Task: estimate the RPBE result for the (10-1) face of monoclinic thorium dicarbide.
Answer: E_ads(dissociated H₂, adjacent fragments, RPBE) 0.61 eV

Task: estimate the RPBE result for the (001) surface of Mg2Rh2Al [I4/mmm] (remark: on (001), nearest to Mg and Rh).
Answer: E_ads(dissociated H₂, adjacent fragments, RPBE) 0.21 eV

Q: What does RPBE give for the (10-11) face of ordered PdAs₁.₅P₀.₅ [R-3]?
A: The E_ads(dissociated H₂, adjacent fragments, RPBE) is 0.33 eV.